Simulation summary

crystal, symmetry, system, theory, remark, "formation energy relative to that of N's most stable site (extreme Al-rich limit, where a native defect costs no energy) [eV]", "formation energy relative to that of N's most stable site (extreme Ni-rich limit, where a native defect costs no energy) [eV]", formation energy relative to that of N's most stable site (chemical potentials midway between their two extremes) [eV]
Al3Ni, "Pnma, No. 62", complex formed by a Ni-site vacancy and an interstitial N atom (V(Ni)–N(i)), PBEsol, not checked against measurements; a lower pair with a displaced host atom isn't counted, 0.00, 1.11, 0.19